Simulation summary

Q: What does GGA-PBEsol give for Fe2Co3PtNi2 (Cmmm)?
A: The net magnetic moment μ is 1.5 μ_B/atom.

Task: estimate the LDA result for tetragonal CoNi5 (P4/mmm).
Answer: net magnetic moment μ 0.8 μ_B/atom

Task: estimate the GGA-PBEsol result for the (001) surface of orthorhombic Al4CrHf (Pmma) (13.1 Å slab).
Answer: net magnetic moment μ 0.2 μ_B/atom

Q: What does r²SCAN give for the (100) surface of tetragonal Co2MoNi (I-4m2) (5.3 Å slab)?
A: The net magnetic moment μ is 0.8 μ_B/atom.

Q: What does GGA-PBEsol give for tetragonal Ni4Pd3Pt (I4/mmm)?
A: The net magnetic moment μ is 0.5 μ_B/atom.

Task: estimate the GGA-PBEsol result for a thin (100)-oriented layer of CaY2Zn2 (ca. 12 Å thick, in the ordered crystal's own setting, outermost Y sites occupied by Er).
Answer: net magnetic moment μ 0.3 μ_B/atom

Q: What does HSE give for the (110) surface of tetragonal MoO4Sn (I41md) (4.7 Å slab) (remark: not the ground state)?
A: The net magnetic moment μ is 0.0 μ_B/atom.

Task: estimate the GGA-PBEsol result for Ru4CoNi3 (Imm2).
Answer: net magnetic moment μ 0.1 μ_B/atom